First-principles data

According to r2SCAN+rVV10 on r2SCAN geometries, cleavage fracture on (110) planes in STO (space group Pm-3m) (cubic perovskite, one atomic plane's atoms partitioned between the two cleaved sides, outermost O on each side) (remark: not checked against measurements; in r2SCAN the structure is unstable, or nearly so, even before it's strained; this cut was chosen for its relaxed work, and a flat one may break fewer bonds) has an ideal work of separation W_sep to create two unrelaxed surfaces of 5.21 J/m^2 and a σ_max of the rigid traction–separation curve (estimated at the r²SCAN peak position) of 33.3 GPa.